Computed values

NiThSi in I4_1md, no. 109 by BEEF-vdW => magnetic moment 0.0 μB per atom